First-principles data

## otherwise uncovered (10-10) surface of InN, reaction In(CH3)2* + H* → InCH3* + CH4(g) (elimination from an adsorbed fragment; the group's CH3 leaves with the other site's H) at two bonded surface atoms (In-H and N-In(CH3)2), 1.61 nm² surface cell
r2SCAN+rVV10 results
remark: not checked against measurements; the initial surface has a lower form; the surface rearranged as it relaxed
reaction energy including product desorption: -0.05 eV
ΔE(ads. products), pre-desorption reaction energy: -0.32 eV

## NbCl₄(NH₃) + Cl⁻ channel of DEA to gaseous NbCl₅(NH₃)
CCSD(T)//ωB97X-D3(BJ) results
remark: not checked against measurements
thermodynamic energy threshold E_thr at 0 K: -0.55 eV

## amorphous indium gallium oxide (1:5 In:Ga) with one O replaced by N, at an O site with original bond lengths of 1.86 and 1.89 Å (Ga–O) and 2.08 Å (In–O)
DD-PBE0 results
remark: a learned potential made the glass; not checked against measurements, and a related check on crystals missed; a single hole may be bound too weakly; one site in one model; includes a lasting rearrangement of the glass
effective electron–electron correlation energy U: 1.33 eV

## additional C atom in a-W₃₆Si₁₄N₅₀, no ZPVE, mean of per-cell values
DFT-r2SCAN results
remark: not checked against measurements; a cell of the glass isn't fully settled; a most stable site has a host atom moved to another place, and a lower one may have been missed; the glass itself settled at a site, which makes this unsure; a learned potential made the glass
E_s at the most stable site per atom (diamond reference): -0.17 eV